Compound, Symmetry, Method, me* [m_0]
PbGdAgS3, "C2/m, No. 12", r2SCAN, 0.35
Rb2NpF7, C2/c, r2SCAN, 25.00